DFT results

non-crystalline In–Ga–Zn oxide with [In]:[Ga]:[Zn] = 2:1:1, O atom (bonded to 1 In, 1 Ga and 1 Zn; 2.47 Å from the defect) at an O vacancy holding one H (charge -1; as H on metal; the missing O was bonded to 2 Ga and 1 Zn; nearest metals Ga at 1.7 Å, Ga at 1.9 Å, Zn at 2.4 Å, Ga at 2.6 Å and Ga at 3.7 Å) | HSE06 on r²SCAN geometries (remark: such values missed their lab check; a learned potential made the glass; the structure isn't a minimum in HSE06; metals trap two of the electrons, and in HSE06 such forms are almost never as stable as charge +1) | electric quadrupole coupling constant C_Q of the O-17 nucleus 5.33 MHz
4H-SiC, iron interstitial, 4H polytype, charge +1, spin 3/2, about C3v symmetry, nucleus: Si with 4 C at 1.86 to 1.94 Å and 1 Fe at 2.48 Å, 2.48 Å from the atom with the most spin, mean of 3 alike | hybrid DFT (HSE06) (remark: the isotropic part lacks core polarization) | isotropic part of the ²⁹Si hyperfine tensor -4.72 MHz | ²⁹Si anisotropic HFCC A_aniso (A∥ = A_iso + 2A_aniso) 0.71 MHz